Simulation summary

According to DFT (r2SCAN), ordered ZnSe0.2S0.8 in I-4 has a total magnetic moment per atom of 0.0 μB/atom.
At the r2SCAN with independent particles and r2SCAN0's gap, at 193 nm level, pyrite-type O2Si (gap: own, wavelength: 193, thickness: 500) shows a refractive index at 193 nm (for photon energies below the direct gap) of 1.93 and a birefringence at 193 nm (if below the direct band gap) of 0.000.
According to DFT (r2SCAN), LaN2Ti in Pnma has a theoretical band gap of 0.0 eV.
At the r2SCAN+rVV10 level, Tl5SrTiVS8 in P2 shows a K0 of 32 GPa.
According to DFT (r2SCAN), Ga3HN3Na in P3m1 has an aa component of the lattice thermal conductivity tensor at 300 K (BTE with r2SCAN force constants) of 42.51 W/m-K, a lattice contribution to the thermal conductivity along b at 300 K (Boltzmann transport, r2SCAN meta-GGA) of 42.51 W/m-K, a c-axis lattice thermal conductivity at 300 K from the Boltzmann transport equation with r2SCAN of 2.51 W/m-K, a Λ at κ_cum/κL = 0.5 (r2SCAN phonon BTE, 300 K) of 48.8 nm, a directionally averaged lattice thermal conductivity κl at 300 K for a monoisotopic composition (Peierls–Boltzmann equation, r2SCAN) of 30.82 W/m-K and a relative weight of four-phonon processes in the scattering of heat-conducting phonons at 300 K (r2SCAN Boltzmann transport) of 10.4 %.
According to DFT (r2SCAN), InO8TaZr2 in P-1 has an enthalpy of formation of -3.1 eV per atom.
According to r2SCAN, Reuss's bound at 300 K, Al4FeN5 in I-4 has a BR (300 K, r2SCAN) of 198.1 GPa.
According to Boltzmann equation in r2SCAN, CrGa5Li5Mn4Te15 in Cm (temperature: 300) (remark: without scattering by spins) has a r2SCAN BTE lattice thermal conductivity at 300 K, averaged over x, y and z of 0.96 W/m-K, a lowest directional κL at 300 K (r2SCAN, phonon BTE) of 0.67 W/m-K and a ratio of κL in the most conductive direction to that in the least conductive at 300 K (Boltzmann transport, r²SCAN) of 1.68.
At the DFT (r2SCAN) level, AlAs3KLiNa4 in P-1 shows a V/N of 24 A^3/atom.
According to vdW-DF-cx, FOSb in P21/c has a total magnetic moment per atom of 0.0 μB/atom.
According to DFT (PBEsol), Al3GeMgN5 in P21 has a minimum principal piezoelectric strain coefficient for a field along the polar axis of -2.9 pC/N, a maximum thickness-shear electromechanical coupling coefficient k² of 7.3 %, a highest e31,f of a substrate-clamped film of 1.09 C m⁻² and a highest thin-film figure of merit for energy harvesting (e31,f²/ε) of 12.9 GPa.
At the a switching path (energies and Berry phases in r2SCAN) level, Bi2O12Sr2Ti3Zn in C2 shows an intrinsic coercive electric field Ec of 9.2 MV/cm.
According to DFT (r2SCAN), L10-ordered GaMn has a theoretical density of 7.33 g/cm³, a decomposition energy (negative if stable) of -50 meV atom⁻¹, a cohesive energy (E_coh) of 3.27 eV per atom and a total DOS at the Fermi energy of 0.33 per eV per atom.
At the DFT (r2SCAN) level, B2H3NO3 in R3 shows a V/N of 8 A^3/atom.
At the hybrid DFT (HSE06) level, 4H-GaN in P63mc shows an enthalpy of formation of -0.6 eV per atom.
At the r2SCAN+U level, Ac2Cu2O5 in Pbam shows a highest magnetic moment on any atom of 0.64 μ_B and a spontaneous magnetization of 0.00 T.
At the r2SCAN, for the best-conducting or the mean polarisation level, CaN3Zr2 in P-3m1 shows a photon energy at which the interband ε2 reaches 1 for the best-conducting or the mean polarization of 0.65 eV and a lowest plasmon energy ħω_p (highest-conductivity or averaged polarization) of 1.84 eV.
At the r2SCAN+rVV10 level, Ba3Ge2Se4Y2 in R-3m shows a total magnetic moment per atom of 0.0 μB/atom.
According to r2SCAN+U, KNiO2 in I-42d has an enthalpy of formation of -1.2 eV per atom.
At the DFT (r2SCAN) level, B2CaO6Si (10-14) in R-3 shows an ionization potential of 7.0 eV.
At the DFT (r2SCAN) level, Ga2NbVZn4 (112) in P4/mmm shows a vacuum work function of 4.6 eV.
At the r2SCAN+D4 level, Ag2Li4Te3 (01-11) in P-3m1 shows an ionization potential of 4.4 eV.
At the r2SCAN with independent particles and HSE06's gap, at long wavelengths level, GeSe2 in P42/nmc shows an independent-particle birefringence Δn in the long-wavelength limit of 0.066 and an independent-particle refractive index in the long-wavelength limit of 2.75. In the lab, GeSe2 (phase not stated) shows a refractive index of 2.65 (at 589 nm, least principal value).
According to DFT (r2SCAN), AsN3Zn2 in Cmc21 (temperature: 300) has a c-axis lattice thermal conductivity at 300 K from the Boltzmann transport equation with r2SCAN of 40.33 W/m-K and a r2SCAN gain in phonon thermal conductivity at 300 K with all elements monoisotopic of 4.1 %.
According to DFT (r2SCAN), ScTi2W2MoC6 in R3m has an enthalpy of formation of -0.6 eV per atom.
At the DFT (r2SCAN) level, NiSn2 (111) in Fm-3m (spin-unpolarized) shows a vacuum work function of 4.3 eV.
According to r2SCANh, ordered Ba0.5Sr0.5ZrSe0.5S2.5 in Pmc21 (remark: without LO-TO splitting) has a highest phonon wavenumber at q = 0 (without LO–TO splitting) of 401 cm-1.
At the rev-vdW-DF2 level, Bi(CO3)F in Amm2 shows a theoretical density of 6.18 g/cm³ and a decomposition energy (negative if stable) of 1 meV atom⁻¹.
At the DFT (r2SCAN) level, BiF3 in P63/mmc shows a theoretical density of 8.57 g/cm³ and a cohesive energy (E_coh) of 3.80 eV per atom. When BiF3 (phase not stated) is measured, the density is 8.3 g/cm³ and the cohesive energy is 3.47 eV per atom (heats of formation).
According to DFT (r2SCAN), Dy6ReO12 in P21/c has a V/N of 13 A^3/atom.
At the r2SCAN+rVV10 with the gap of HSE06, with independent particles level, W6B2Se6S9 in P31m shows a largest principal refractive index at 1550 nm of 3.42.
At the r2SCAN+U level, Ag2BiNi2(AsO4)3 in I41/acd (remark: the magnetic order is undecided) shows a total magnetic moment per atom of 0.2 μB/atom.